Crystal & Symmetry & Case & Functional & Remark & Result \\
\hline
rubidium magnesium manganese fluoride (Rb₂MgMnF₆) & P4/mmm & +1% biaxial strain in the (001) plane & HSE06 & not the ground state & lattice strain perpendicular to the (001) planes -0.721 % \\
Ba2PtNi3 & R-3m & +2% uniaxial strain along [0001], other dimensions held & HSE06 & - & calculated E_gap 0.00 eV \\